Calculated properties

amorphous SiO2 with 1.4 × 10¹⁴ free OH groups/cm², etch step (*O)3Si(OH) + HF(g) + H2O(g) → (*O)3SiF + H2O(g) + H2O(g) (HF replacing OH, with H2O as the proton's relay), four-coordinate Si site, Si-O = 1.62/1.64/1.64/1.66 Å in the initial state, 1.62 Å bond dissociates, 1.45 nm² periodic cell by r2SCAN+rVV10 (remark: this method missed its lab check on barriers; a lower adsorbed state, with the proton already passed, may exist; one patch of a glass that a learned potential made; one site of one small amorphous model; other bonds change too; the surface is metastable, as it has a lower form) → Ea (from the adsorbed state) 0.69 eV
Si(111), with one H on each top Si atom, etch step (*Si)3SiH + Cl2(g) → (*Si)3SiCl + HCl(g) (Cl2 replacing H), 1.15 nm² cell by HSE06-D3(BJ)//r2SCAN+rVV10 (remark: r2SCAN+rVV10 missed its lab check on barriers; a lower path may exist) → Ea from the adsorbed state 0.51 eV, saddle-point energy relative to the separated reactants 0.26 eV, Ea,rev (from the adsorbed products) 3.19 eV, overall barrier including desorption (largest rise from any state to a later one) 0.51 eV